Computed values

| Compound | Symmetry | System | Theory | Remark | Result |
|---|---|---|---|---|---|
| HgPbO<sub>3</sub> | R32, no. 155 | on the lattice of HgGeO3 | PBE+D3 | doubtful | density of states N(E) averaged over approximately E<sub>F</sub> ± 0.2 eV 0.101 states/eV per atom |
| YSc<sub>4</sub>N<sub>5</sub> | R-3m, no. 166 | -1.5% biaxial strain in the (0001) plane | PBEsol | - | ΔE vs. the undeformed cell 8.067 meV/atom; mean in-plane normal stress in the tension-positive convention -7.236 GPa |
| Ta3Nb5N8 | P3m1 | - | r²SCAN | - | cell length a 2.948 Å; c-axis lattice parameter 23.05 Å; ρ<sub>calc</sub> 10.71 g/cm3; nearest-neighbor distance averaged over all atoms 2.227 Å; minimum first-shell distance around N 2.222 Å; distance from nitrogen to the furthest atom in its first coordination sphere 2.239 Å |
| RuIr | P4/mmm | - | SevenNet-l3i5 (machine-learned potential) | - | formation energy -0.02 eV atom⁻¹ |
| Ba<sub>2</sub>ScTaO<sub>6</sub> | Amm2, no. 38 | - | PBE | - | ρ<sub>calc</sub> 6.822 g/cm3; nearest-neighbor distance averaged over all atoms 2.166 Å; cell length a 8.393 Å; b-axis lattice constant 5.877 Å; c-axis lattice parameter 5.888 Å; mean distance d<sub>avg</sub> of the 6 nearest atoms from the Sc site 2.133 Å |
| Pb<sub>2</sub>ZrTiO<sub>6</sub> (PZT 50/50) | Pmm2, no. 25 | started as Pmm2 | PBEsol | without LO-TO splitting | maximum zone-center phonon frequency (no LO-TO splitting) 714 cm⁻¹ |
| MgCd<sub>2</sub>HgSe<sub>4</sub> | Amm2, no. 38 | - | PBE | - | volume 29.3 Å³ per atom |
| L12 LuAl<sub>3</sub> | Pm-3m, no. 221 | - | r²SCAN | - | density of states N(E) averaged over approximately E<sub>F</sub> ± 0.2 eV 0.308 states/eV per atom |
| WSe<sub>2</sub> (tungsten diselenide) | - | atomically thin sheet, on the lattice of WS2 | PBE | - | calculated lowest direct bandgap 2.118 eV |
| ordered Zr<sub>0.25</sub>Ti<sub>0.75</sub>O<sub>2</sub> | Pmmm, no. 47 | - | r²SCAN | - | calculated energy band gap 2.20 eV |
| HfZrSi<sub>3</sub> | Cc, no. 9 | - | PET-OMat-S (machine-learned potential) | without LO-TO splitting | maximum zone-center phonon frequency (no LO-TO splitting) 371 cm⁻¹ |
| ordered Sn<sub>0.25</sub>Si<sub>0.25</sub>Ge<sub>0.5</sub> | P-4m2, no. 115 | - | PBE | - | elastic constant C<sub>44</sub> 47.06 GPa |
| CaIn2Se4 | I-42m | - | PBE | - | ρ<sub>calc</sub> 4.220 g/cm3; nearest-neighbor distance averaged over all atoms 2.666 Å; cell length a 5.863 Å; c-axis lattice parameter 13.41 Å; mean distance d<sub>avg</sub> of the 4 nearest atoms from the Ca site 2.868 Å |
| orthorhombic tridymite (silica) | C222<sub>1</sub>, no. 20 | -1% uniaxial strain along [100] | r²SCAN | doubtful | harmonic mean of the directional hole effective masses 2.441 m₀ |
| cubic strontium nickel tungstate | Fm-3m, no. 225 | -2.4% biaxial strain in the (111) plane, other dimensions held | PBEsol | - | nearest-neighbor distance averaged over all atoms 2.065 Å; minimum first-shell distance around Sr 2.706 Å; distance from strontium to the furthest atom in its first coordination sphere 2.750 Å |
| PbSiPAs | R3m, no. 160 | at 8 GPa | LDA | doubtful | density of states N(E) averaged over approximately E<sub>F</sub> ± 0.2 eV 0.272 states/eV per atom |